| compound | system | method | remark | C_Q(¹¹⁵In) [MHz] |
|---|---|---|---|---|
| amorphous InGaZnO4 of low density (4.75 g/cm³) | In atom (bonded to 5 O; 2.72 Å from the defect) at interstitial H (charge -1; as a hydroxyl; nearest metals Zn at 2.5 Å, In at 2.7 Å, In at 2.7 Å, Ga at 2.9 Å and Ga at 3.6 Å) | LAK on r2SCAN geometries | such values missed their lab check, which had only other elements; a learned potential made the glass; it may ionize in a larger cell; metals trap two of the electrons, and in HSE06 such forms are almost never as stable as charge +1 | -310 |